gaseous SiOF (name: fluorooxosilicon) was studied in G0W0@ωB97X-D3(BJ)//ωB97X-D3(BJ) (remark: not checked against measurements), where its negative of the energy of occupied level 1 relative to vacuum, counted from the highest, degenerate levels grouped equals 11.1 eV, its negative of the energy of occupied level 2 relative to vacuum, counted from the highest, degenerate levels grouped equals 12.1 eV, its negative of the energy of occupied level 3 relative to vacuum, counted from the highest, degenerate levels grouped equals 12.5 eV, its negative of the energy of occupied level 4 relative to vacuum, counted from the highest, degenerate levels grouped equals 13.9 eV, its negative of the energy of occupied level 5 relative to vacuum, counted from the highest, degenerate levels grouped equals 14.9 eV and its negative of the energy of occupied level 6 relative to vacuum, counted from the highest, degenerate levels grouped equals 17.3 eV.
Within G0W0@ωB97X-D3(BJ)//ωB97X-D3(BJ), gaseous SiMe3(OPh) (name: trimethyl(phenoxy)silane) is found to have a negative of the energy of occupied level 1 relative to vacuum, counted from the highest, degenerate levels grouped of 8.6 eV, a negative of the energy of occupied level 2 relative to vacuum, counted from the highest, degenerate levels grouped of 9.2 eV, a negative of the energy of occupied level 3 relative to vacuum, counted from the highest, degenerate levels grouped of 10.4 eV, a negative of the energy of occupied level 4 relative to vacuum, counted from the highest, degenerate levels grouped of 11.0 eV, a negative of the energy of occupied level 5 relative to vacuum, counted from the highest, degenerate levels grouped of 11.6 eV and a negative of the energy of occupied level 6 relative to vacuum, counted from the highest, degenerate levels grouped of 12.1 eV.